First-principles data

| formula | symmetry | case | theory | remark | result |
|---|---|---|---|---|---|
| monoclinic gallium oxide | - | substitutional Sr on the Ga site (SrGa), charge +2, spin 3/2, on the Ga site with 6 O at a mean 2.00 Å, about Cs symmetry, nucleus: Sr with 7 O at 2.33 to 2.76 Å, part of the defect, 2.38 Å from the atom with the most spin | r²SCAN on HSE06 geometries | a lower, rearranged state exists; a state with opposed spins is lower; the ground state is unsure | electric quadrupole coupling constant of strontium-87 -38.9 MHz; integrated spin magnetization in the atom's Voronoi volume 0.017 electrons |
| wurtzite aluminum nitride | - | substitutional Sr on the Al site (SrAl), charge 0, spin 1/2, about Cs symmetry, nucleus: Sr with 5 N at 2.28 to 2.95 Å, part of the defect, 2.28 Å from the atom with the most spin | PBEsol on HSE06 geometries | - | electric quadrupole coupling constant of strontium-87 65.9 MHz; integrated spin magnetization in the atom's Voronoi volume 0.056 electrons |
| tetragonal SrTiO3 | I4/mcm | Co on Ti's site, charge 0, spin 1/2, about C1 symmetry, nucleus: Sr with 12 O at 2.68 to 2.83 Å, 3.33 Å from the atom with the most spin | HSE06 | some of the distortion may be the host's own | electric quadrupole coupling constant of strontium-87 -4.23 MHz; EFG asymmetry (Vxx − Vyy)/Vzz 0.62; integrated spin magnetization in the atom's Voronoi volume 0.001 electrons; s contribution to the site's PAW-sphere spin magnetisation 0.001 electrons |
| ordered Hf0.5Zr0.5O2 | No. 7 | N–Sr complex (NO–SrHf), polar orthorhombic phase, Hf and Zr in alternate (001) planes, charge 0, spin 1/2, on the O site with 2 Hf and 1 Zr at a mean 2.11 Å, about C1 symmetry, nucleus: Sr with 7 O at 2.34 to 2.93 Å and 1 N at 2.70 Å, part of the defect, 2.7 Å from the atom with the most spin | r²SCAN on HSE06 geometries | - | electric quadrupole coupling constant of strontium-87 82.0 MHz; integrated spin magnetization in the atom's Voronoi volume 0.001 electrons |